Within LAK on r2SCAN geometries, an O atom (bonded to 3 In; 3.89 Å from the defect) at interstitial H (charge -1; as a hydroxyl; nearest metals In at 2.6 Å, In at 2.6 Å, Ga at 2.7 Å, Ga at 2.8 Å and In at 2.8 Å) in amorphous InGaZnO₄ with a low mass density of 5.24 g cm⁻³ (remark: such values missed their lab check; a learned potential made the glass; metals trap two of the electrons, and in HSE06 such forms are almost never as stable as charge +1) is found to have a ¹⁷O quadrupolar coupling constant C_Q of 4.49 MHz.